[DFT-r2SCAN] LaNiAl4 (Pmma, no. 51): volume = 18 Å³ per atom
[DFT-r2SCAN] Cu2HgSiTe3S (Cm, no. 8): volume = 26 Å³ per atom